Crystal	Space group	Theory	Result
Mn2Co4Sn2C (manganese cobalt tin carbide)	I4/mmm	r²SCAN	volume 12.6 Å³/atom
ScTiCu4	P4/mmm	r²SCAN	mean Sc Bader volume 10.6 Å^3; mean Ti Bader volume 10.4 Å^3; mean Cu Bader volume 15.7 Å^3
Sr4In2Ga intermetallic	R-3m	r²SCAN	spontaneous magnetization 0.044 T; spin polarization at E_F -85 %
MnCu3Au2 intermetallic	Fddd	r²SCAN	DOS at the Fermi level (SOC included) 0.32 per eV per atom
CaGdCuSeS2	Cmcm	r²SCAN	mean Ca Bader volume 14.2 Å^3; mean Gd Bader volume 16.5 Å^3; mean Cu Bader volume 13.6 Å^3; mean Se Bader volume 30.7 Å^3; mean S Bader volume 29.4 Å^3
TaRh2 intermetallic	I41/amd	r²SCAN	Ta 5d orbital occupancy per atom 3.7; centroid of the occupied Ta 5d PDOS (E_F = 0) -3.52 eV; Rh 4d orbital occupancy per atom 8.2; centroid of the occupied Rh 4d PDOS (E_F = 0) -3.39 eV
Br5Cs2FRe	I4mm	r²SCAN+rVV10 shifted to the HSE06 gap	refractive index perpendicular to the c axis at 589 nm 1.97; index of refraction along c at a wavelength of 589 nm 1.85
AgCuBr2 (silver copper bromide)	Cm	r²SCAN+rVV10	E above hull 76 meV/atom; energy of cohesion 2.89 eV per atom; density 5.38 g/cm3